DFT results

[PET-MAD-S 1.6 (machine-learned potential)] MgYCuP2 [P3m1]: incompressibility = 75 GPa
[MACE-MPA-0 (machine-learned potential)] Au₂ErGa₂Sr [P-3m1, No. 164]: incompressibility = 56 GPa
[PET-OMat-S (machine-learned potential)] CsMg4P3 [P4/mmm]: incompressibility = 30 GPa
[PET-MAD-S 1.6 (machine-learned potential)] B₂SeSnV₄ [P-6m2, No. 187]: incompressibility = 144 GPa
[PET-MAD-S 1.6 (machine-learned potential)] CuFrLiPo₂ [I-4m2, No. 119] (remark: doubtful: it relaxed to a cell whose proportions differ from the given one's by over 8%): incompressibility = 23 GPa
[r²SCAN] Ge₃Si₃Sn₂ [Cmm2, No. 35]: incompressibility = 70 GPa
[GGA-PBEsol] RuW₄ [I4/m, No. 87]: incompressibility = 319 GPa
[LDA] La4Sb3As [Pm-3m]: incompressibility = 64 GPa
[PET-OMAD-S (machine-learned potential)] Cl₃Mg₃P [Pm-3m, No. 221]: incompressibility = 52 GPa
[MACE-MPA-0 (machine-learned potential)] KRbSe [Pnma, No. 62]: incompressibility = 16 GPa
[rVV10] CY₅ [R-3m, No. 166]: incompressibility = 50 GPa
[GGA-PBEsol] Hf2Zr2CN [Cmmm]: incompressibility = 186 GPa
[SevenNet-l3i5 (machine-learned potential)] Bi₂CrInO₆ [R3, No. 146]: incompressibility = 107 GPa
[PET-MAD-S 1.6+D3(BJ) (machine-learned potential)] AgBaSSe₂Y [Cmcm, No. 63]: incompressibility = 51 GPa
[GGA-PBEsol] AcBLi₂SSe₃ [Cm, No. 8]: incompressibility = 58 GPa
[MACE-MPA-0 (machine-learned potential)] Al₂In₂N₅Sc [R3m, No. 160]: incompressibility = 138 GPa
[GGA-PBEsol] AlNiSc [P6₃/mmc, No. 194]: incompressibility = 108 GPa
[GGA-PBEsol] Hf2ZrN2 [R3m]: incompressibility = 201 GPa
[GGA-PBEsol] silver tetrachloroaluminate (AgAlCl₄) [I-4, No. 82]: incompressibility = 6 GPa
[r²SCAN] tellurium (Te) [P3₁21, No. 152]: incompressibility = 16 GPa; vs observed: bulk modulus = 24 GPa
[GGA-PBEsol] CuAl3N2S2 [P-4m2]: incompressibility = 135 GPa
[PET-MAD-S 1.6 (machine-learned potential)] Ba₃O₄Pd [I4/mmm, No. 139]: incompressibility = 89 GPa
[PET-MAD-S 1.6 (machine-learned potential)] Hg5S4Te [R3m]: incompressibility = 50 GPa
[GGA-PBEsol] AgLa₃ [P4/mmm, No. 123]: incompressibility = 34 GPa